Task: estimate the LDA result for a B dopant on a N site (site 1 of 2) in Y5ZrN6 [No. 12] (1 in 18).
Answer: electronic DOS in a window of about ±0.4 eV centered on the Fermi energy 0.149 states/eV per atom

Task: estimate the N12 result for an Y dopant on a Sr site in SrAuIn2Ge [No. 107] (1 in 5).
Answer: electronic DOS in a window of about ±0.4 eV centered on the Fermi energy 0.351 states/eV per atom

Task: estimate the PBEsol result for a Fe dopant on a Co site in RhCo8S8 [No. 139] (1 in 16).
Answer: electronic DOS in a window of about ±0.4 eV centered on the Fermi energy 0.477 states/eV per atom

Q: What does r2SCAN+SOC give for Ni substituting for Au (6-fold site) in YAu5 [F-43m] (5% Ni)?
A: The electronic DOS in a window of about ±0.4 eV centered on the Fermi energy is 0.471 states/eV per atom.

Task: estimate the r2SCAN+SOC result for Ir substituting for Si in TaSi2 [P3112] (1 in 18).
Answer: electronic DOS in a window of about ±0.4 eV centered on the Fermi energy 0.334 states/eV per atom

Q: What does PBEsol give for Ti4WCo3 [P4/mmm]?
A: The electronic DOS in a window of about ±0.4 eV centered on the Fermi energy is 1.011 states/eV per atom.

Task: estimate the HSE06 result for Hf5Ti5Ge6 [Amm2].
Answer: electronic DOS in a window of about ±0.4 eV centered on the Fermi energy 0.393 states/eV per atom

Task: estimate the HSE06+D3(BJ) result for a neutral Se antisite on the S site (site 2 of 7) in TaW3S7Se [No. 6] (24-atom cell).
Answer: electronic DOS in a window of about ±0.4 eV centered on the Fermi energy 0.201 states/eV per atom

Q: What does r2SCAN+SOC give for an As dopant on a Ta site in L12 TaCo3 (1 in 8)?
A: The electronic DOS in a window of about ±0.4 eV centered on the Fermi energy is 0.830 states/eV per atom.

Q: What does PBEsol give for a neutral Ba vacancy in Ba2TiNbO6 [Fm-3m] (40-atom cell)?
A: The electronic DOS in a window of about ±0.4 eV centered on the Fermi energy is 0.168 states/eV per atom.

Task: estimate the vdW-DF2 result for Fe7Co [No. 47].
Answer: electronic DOS in a window of about ±0.4 eV centered on the Fermi energy 0.940 states/eV per atom, DOS spin polarization near E_F 17.43 % and largest local spin magnetic moment μ_spin 2.506 μB

Q: What does LDA give for RhCo2 [Fd-3m]?
A: The electronic DOS in a window of about ±0.4 eV centered on the Fermi energy is 1.389 states/eV per atom and the largest local spin magnetic moment μ_spin is 1.781 μB.